crystal, symmetry, case, functional, remark, result
MgCd3O4, Pmmm, -, TPSS, doubtful: it includes the strain energy of another functional's geometry, energy of formation -1.4 eV/atom
Na2KPdCl5F, "Cm, monoclinic", -, HSE06 hybrid DFT, -, calculated band gap 0.0 eV
YSAt, "P2_1/m, monoclinic", on the lattice of BiSAt, r2SCAN meta-GGA, without LO-TO splitting, top optical phonon 278 cm-1
LaBi4AgS8, "R3m, rhombohedral", -, DFT (PBEsol), -, mean electron mass 0.81 m_e
YAgSe2, P3m1, -, CAM-B3LYP, -, calculated smallest direct gap 5.322 eV
ZnY2GeO6, "R-3, rhombohedral", -, PBEsol+U, -, calculated smallest direct gap 4.104 eV
Ga3AlN3As, "R3m, rhombohedral", on the lattice of Ga3AlN3P, r2SCAN meta-GGA, doubtful: the gap is so narrow that the bands may be crossed or inverted, calculated smallest direct gap 0.140 eV
ordered Mo0.5W0.5N, "P-6m2, hexagonal", -, DFT (PBEsol), -, density of states within about 0.2 eV of the Fermi level 0.664 states/eV per atom; mean Fermi velocity 4.756 10⁵ m/s